## hydroxyl-covered (0001) face of alpha-Al2O3 bearing 15.3 bridged OH groups per square nanometre, Cl atom (bonded to W; accepting 2 H bonds from O; one of 3 alike) of intact adsorbed WOCl4, coverage 0.73 per nm²
r2SCAN+rVV10 results
remark: a bond of the surface opens
bond distance R(Cl–W): 2.35 Å
length of the shortest hydrogen bond accepted from O (H to acceptor): 2.16 Å
vertical distance above the highest heavy atom of the adsorbate-free surface: 2.8 Å

## bare Co(0001), Cl atom (in Cl4W; bonded to W, and to Co of the surface; one of 3 alike) of the adsorbed product of the step WCl5 → WCl4* + Cl*, coverage 1.19 per nm²
r2SCAN+rVV10 results
remark: the program warned about the relaxation's electronic state; the product may have lower forms
bond distance R(Cl–W): 2.40 Å
adsorbate–surface Cl–Co bond length: 2.37 Å
vertical distance above the highest heavy atom of the adsorbate-free surface: 2.4 Å

## amorphous SiO2 with 4.1 OH groups/nm², Cl atom (in Cl4W; bonded to W; one of 4 alike) of the adsorbed product of the step O-H* + O-WCl5* → (O)2WCl4* + HCl (earlier: WCl6 binds at O-H and loses Cl as HCl), coverage 0.69 per nm²
r2SCAN+rVV10 results
remark: one small patch, and a learned potential made the glass; the surface is metastable, as it has a lower form; the product may have lower forms
bond distance R(Cl–W): 2.30 Å
vertical distance above the highest heavy atom of the adsorbate-free surface: 2.1 Å